Simulation summary

Formula & Space group & Functional & Calculated band gap Eg [eV] \\
\hline
NiPtCo & Imm2 & DFT-LDA & 0.00 \\